Computed values

| Formula | Space group | Case | Theory | Remark | Result |
|---|---|---|---|---|---|
| Pu2Ni2In | P4/mbm | (100) surface, 14.2 Å film | GGA-PBEsol | not the ground state | surface energy σ 1.5 J m⁻² |
| tetragonal Sr6Sb3O2(101) slab | I4/mmm, no. 139 | t_film = 14.6 Å | AM05 | doubtful: it includes the strain energy of another functional's geometry | surface energy σ 0.6 J m⁻² |
| Ba2SrZn | - | (110)-oriented film, approximately 8 Å thick, with Rb on the outermost Ba sites | vdW-DF2 | - | work function 2.6 eV |
| rhombohedral RbEuS2 | R-3m, no. 166 | Se atom occupying a S lattice site, 1 out of 14 | r²SCAN | - | DOS within ~0.4 eV of EF 0.563 states/eV per atom; spin polarization near the Fermi level 93.03 %; total magnetic moment per cell 42 Bohr magnetons; maximum site-projected spin moment 6.379 Bohr magnetons |
| Ba2CuZn | P63/mmc | Fe substituting for Cu, 1 in 8 | HSE06 | doubtful | spin polarization near the Fermi level -1.16 %; total magnetic moment per cell 2.868 Bohr magnetons |
| CoAgAl2 | P-3m1 | Sn substituting for Al, 1 in 18 | MACE-MPA-0 (machine-learned potential) | - | substitutional energy 0.9 eV |
| tetragonal VPd7(100) slab | I4/mmm, no. 139 | t_film = 5.8 Å | r²SCAN | - | mean nearest-neighbor separation 2.659 Å; height difference between the highest and lowest nuclei in the film 4.032 Å; shortest interatomic contact 2.602 Å |
| orthorhombic BaSrSi(100) slab | Pnma, no. 62 | t_film = 4.2 Å | LDA | doubtful: it includes the strain energy of another functional's geometry | surface energy σ 0.7 J m⁻² |
| BaSrZrS2Te2 | Cmcm | - | HSE06 | - | ΔHf -1.9 eV atom⁻¹ |
| tetragonal PtAu8(001) slab | I4/mmm, no. 139 | t_film = 4.1 Å | GGA-PBEsol | - | surface energy σ 1.3 J m⁻² |
| LiFeTi2O6 | R3 | Na substituting for Li, 1 in 4 | HSE06 | not the ground state | calculated widest band gap in the vicinity of the Fermi level 3.683 eV; calculated gap between the highest occupied and lowest unoccupied levels 3.683 eV; total magnetic moment per cell 20 Bohr magnetons; maximum site-projected spin moment 4.164 Bohr magnetons |
| NbPd8 | - | (100)-oriented film, film thickness ~8 Å, {110}-oriented with respect to the parent cubic axes, Ni in place of the outermost Pd | r²SCAN | doubtful | work function 4.4 eV |
| tetragonal YZrSb | I4/mmm, no. 139 | - | r²SCAN | - | DOS within ~0.4 eV of EF 0.893 states/eV per atom |
| Ru2Co2NiSi10 | - | (110) film, about 9 Å thick (on the ordered crystal's own axes), with V for the outermost Co | HSE06 | - | calculated energy gap 0.0 eV |
| tetragonal Pd4NiAlP | P4/mmm, no. 123 | Zn atom occupying a Pd lattice site, 1 out of 16 | HISS | - | DOS within ~0.4 eV of EF 0.215 states/eV per atom |
| trigonal PtNiCuAl3 | P3m1, no. 156 | Cd atom occupying a Cu lattice site, 1 out of 6 | HISS | - | DOS within ~0.4 eV of EF 0.201 states/eV per atom |
| orthorhombic Ge3Si6C | Imm2, no. 44 | neutral Si vacancy defect (site 4 of 6), 50-atom host supercell | LDA | doubtful: the average over energy may be far from the value at the Fermi level itself, and can even change the other way | DOS within ~0.4 eV of EF 0.099 states/eV per atom |
| monoclinic Pt2Pd8Bi(100) slab | C2/m, no. 12 | t_film = 6.9 Å | GGA-PBEsol | - | work function 5.2 eV |
| orthorhombic Y3Ni2Si2(010) slab | Immm, no. 71 | t_film = 8.1 Å | r²SCAN | - | surface energy σ 1.6 J m⁻² |
| LiAgCl2 | P-4m2 | neutral Ar interstitial, 32-atom cell, from the pure elements | r²SCAN+D4 | doubtful: it includes the strain energy of another functional's geometry | defect formation energy 1.1 eV |
| rhombohedral Y8SiTe3Se3 | R-3m, no. 166 | Br atom occupying a Se lattice site, 1 out of 6 | r²SCAN | - | DOS within ~0.4 eV of EF 0.432 states/eV per atom |
| hexagonal Mg5Au3 | P63/mcm, no. 193 | Cd atom occupying a Mg lattice site (8-fold site), 1 out of 20 | LAK | doubtful | DOS within ~0.4 eV of EF 0.307 states/eV per atom |
| tetragonal CuC4N6 | P42/mnm, no. 136 | - | r²SCAN+rVV10 | - | total magnetic moment per atom 0.1 Bohr magnetons per atom |
| orthorhombic Sr2HfTe4(100) slab | Pbam, no. 55 | t_film = 8.2 Å | HSE06 | - | electron affinity 3.3 eV |